First-principles data

| formula | symmetry | case | theory | remark | surface energy [J/m2] | experimental value |
|---|---|---|---|---|---|---|
| ScHfCu | P4/nmm | (100) surface, 7.8 Å film | PET-MAD-S 1.6 (machine-learned potential) | - | 1.9 | - |
| (1 0 1) tetragonal Sn4Cu surface | No. 125 | t_film = 8.6 Å | r2SCAN+SOC | - | 0.4 | - |
| (1 1 0) tetragonal Ag5La4Ca surface | No. 123 | t_film = 7.8 Å | BLYP | doubtful: it includes the strain energy of another functional's geometry | 0.6 | - |
| (1 1 0) monoclinic In4Cu2Sr3 surface | No. 12 | t_film = 17.2 Å | AM05 | doubtful: it includes the strain energy of another functional's geometry | 0.7 | - |
| HoH3O3 | P63/m | (0001) surface, 3.5 Å film | PET-OMat-S (machine-learned potential) | - | 0.2 | - |
| La2Pt3PdSn2 | P3m1 | (11-20) surface, 6.9 Å film | AM05 | doubtful: it includes the strain energy of another functional's geometry | 1.3 | - |
| (0 1 0) monoclinic Ti2Zr2C3 surface | No. 12 | t_film = 6.5 Å | DFT-PBEsol | - | 3.1 | - |
| Co | Fm-3m | (111) surface, 10.0 Å film | DFT-PBEsol | - | 2.5 | Co (Fm-3m): mean surface energy 2.282 J/m² (high temperature, near melting point) |